Computed values

Crystal, System, Functional, Remark, Result
oxygen vacancy near the a-Al₂O₃/a-InGaZn₄O₇ interface, "1.0 Å deep in the a-InGaZn₄O₇ layer measured from interface 1, bonded to 1 Al, 2 Ga and 1 Zn", HISS, one site in one model; the glass itself may hold the carrier; not converged with the cell's size; a lower structure may be missing; the same calculation in HSE06 missed its lab check, "E(+2/0) − EV, with EV of amorphous InGaZn₄O₇ 3.02 eV"
oxygen vacancy near the a-HfO₂/a-InGaZn₄O₇ interface, "2.0 Å deep in the a-InGaZn₄O₇ layer measured from interface 2, bonded to 1 Ga, 1 In and 2 Zn", TASK, one site in one model; a metastable level in HSE06; the glass itself may hold the carrier; includes a wider rearrangement of the stack; not converged with the cell's size; the same calculation in HSE06 missed its lab check, "E(+1/0) − EV, with EV of amorphous InGaZn₄O₇ 0.97 eV"